DFT results

formula  space group  functional  E$_f$ [eV per atom]
Bi2Sb2Te3Se3  R3m  r2SCAN+rVV10  -0.29